compound; space group; method; hole self-trapping energy [eV]; depth of the self-trapped hole's level [eV]
CsRb(SH)(SeH); P21/m, no. 11; r²SCAN+rVV10; 0.85; 2.26
La3SbO7; Cmcm, no. 63; r2SCAN; 0.58; 2.13